Within rev-vdW-DF2, the reaction Si3H8* → SiH3SiHSiH3* + H* on Si-terminated CoSi2(111) precovered with 2.7 Me-amd per nm² (1.49 nm² cell, Me-amd: N,N'-dimethylacetamidinate) (remark: not checked against measurements; the layer rearranges into a lower form than its reference; the layer has a lower arrangement that the search missed) is found to have a reaction energy with each species adsorbed separately of -0.39 eV.